Simulation summary

Within HSE06, the (100) face of tetragonal ZrPd5Ag2 in I4/mmm, #139 (6.0 Å film) (remark: doubtful: it includes the strain energy of another functional's geometry) is found to have a surface energy γ of 1.5 J/m^2.

Within mBEEF, the (10-10) face of hexagonal Y2ScGa6 in P6/mmm, #191 (19.0 Å film) (remark: doubtful: it includes the strain energy of another functional's geometry) is found to have a surface energy γ of 1.1 J/m^2.

The (10-10) face of hexagonal HfRhGe in P-62m, #189 (17.0 Å film) was studied in r2SCAN, where its surface energy γ equals 2.4 J/m^2.

The (110) face of tetragonal TiIr4Al5 in P4/mmm, #123 (6.2 Å film) was studied in MACE-MPA-0 (machine-learned potential), where its surface energy γ equals 1.9 J/m^2.

The (100) face of orthorhombic Sr2CdAs2 in Cmc2_1, #36 (4.4 Å film) was studied in SevenNet-l3i5 (machine-learned potential), where its surface energy γ equals 0.6 J/m^2.

Within r²SCAN+rVV10, the (101) face of tetragonal MnAu4Ag in P4/mmm, #123 (6.3 Å film) (remark: not the ground state; doubtful: it includes the strain energy of another functional's geometry) is found to have a surface energy γ of 1.6 J/m^2.

Within SOGGA, the (101) face of tetragonal Sr3Au2Sn in P4/mmm, #123 (3.6 Å film) (remark: doubtful: it includes the strain energy of another functional's geometry) is found to have a surface energy γ of 0.8 J/m^2.

Within PBEsol, the (110) face of tetragonal MgHfNi2Bi2 in I-42d, #122 (4.4 Å film) is found to have a surface energy γ of 1.2 J/m^2.

The (100) surface of Ti3Pd7 in C2/m (13.7 Å film) was studied in MEAM (force field), where its surface energy γ equals 2.6 J/m^2.

The (11-20) face of rhombohedral ScRu2CoGa4 in R-3m, #166 (6.4 Å film) was studied in HSE06 (remark: doubtful: it includes the strain energy of another functional's geometry), where its surface energy γ equals 1.6 J/m^2.

The (11-20) face of rhombohedral NiCu4Al2 in R3m, #160 (6.6 Å film) was studied in LDA (remark: doubtful: it includes the strain energy of another functional's geometry), where its surface energy γ equals 2.0 J/m^2.

Within HSEsol, the (10-10) surface of Au3Cu in R-3m (8.2 Å film) (remark: doubtful: it includes the strain energy of another functional's geometry) is found to have a surface energy γ of 1.3 J/m^2.